First-principles data

When an Ag atom occupying a Mg lattice site in cubic ordered Mg₀.₁₂₅Zn₀.₈₇₅Se (F4̄3m, no. 216) (alloy with ordered site occupancies, growth conditions best suited to forming the defect, μ_Ag − μ_Ag(elemental) = -0.18 eV, μ_Mg − μ_Mg(elemental) = -2.9 eV) is calculated with r2SCAN with HSE06 band edges (remark: not checked against measurements), the defect formation energy of the -1 charge state for E_F at the valence band edge is 1.61 eV and the defect formation enthalpy with the Fermi energy at midgap is 0.36 eV.